r2SCAN+SOC gives the (100) surface plane of MoWNb (#12) (7.8 Å film) a WF of 3.99 eV.
r2SCAN gives the (110) surface of Sc4AgZn5 (P4/mmm) (6.9 Å film) an average DOS within approximately ±0.2 eV of the Fermi level of 0.831 states/eV per atom.
HSE06 predicts that a neutral O-site vacancy in Zr6NO (#148) (32-atom cell, from the pure elements) (remark: doubtful: it includes the strain energy of another functional's geometry) has a ΔEf of 5.89 eV.
OFR2 gives a neutral Ni interstitial in Y3PdNiCuAl3 (P3) (27-atom cell) an average DOS within approximately ±0.4 eV of the Fermi level of 0.641 states/eV per atom.
HSE12 gives a thin (10-10)-oriented layer of Ba3Na3AsSb2 (about 7 Å thick (on the ordered crystal's own axes)) a theoretical band-gap energy of 0.87 eV.
HISS gives Zn3MgS2Se2 (#156) a theoretical widest band gap in the vicinity of the Fermi level of 2.968 eV and a theoretical HOMO-LUMO gap of 2.968 eV.
HSE06 gives the (100) surface of Ti2Pt2In (P4/mbm) (7.4 Å film) a theoretical band-gap energy of 0.00 eV.
HSE06 predicts that a Rb dopant on a K site (12-fold site) in Zn2K3F7 (#139) (1 in 6) has a theoretical widest band gap in the vicinity of the Fermi level of 6.549 eV and a theoretical HOMO-LUMO gap of 6.549 eV.